{"formula": "substrate-free ZrO2 film 6 cation layers thick, cut parallel to the (100) plane of the antipolar Pbca crystal", "case": "indexed on a 10.1 × 5.3 × 5.1 Å cell, with 1 × (O replaced by 2 Cl) on each face per 27 Å² cell", "xc": "PBEsol on r²SCAN+rVV10 geometries", "remark": "not checked against measurements; the bare film is only metastable", "surface reaction energy for HCl on the bare film, per O swapped for 2 Cl with H2O eliminated (negative if downhill) [eV]": -1.392}
{"formula": "free-standing (010) slab of polar orthorhombic (Pca21) Hf0.5Zr0.5O2 with 6 cation layers", "case": "polar axis c, Hf and Zr in alternate planes, with 4 H2O taken up on each face per 27 Å² cell", "xc": "r²SCAN+rVV10", "remark": "this method missed its lab check; the bare film is only metastable", "average adsorption energy E_ads per H2O molecule, referenced to the clean slab (negative if favourable) [eV]": -1.342}
{"formula": "unsupported (101) nanosheet comprising 5 cationic layers of t-HfO2 (P42/nmc)", "case": "indexed on a 3.6 × 3.6 × 5.2 Å cell, with 2 × (O replaced by 2 F) on each face per 45 Å² cell", "xc": "r²SCAN on r²SCAN+rVV10 geometries", "remark": "not checked against measurements; the bare film is only metastable; it may have no barrier to the lower form; only metastable", "surface reaction energy for HF on the bare film, per O swapped for 2 F with H2O eliminated (negative if downhill) [eV]": -2.275}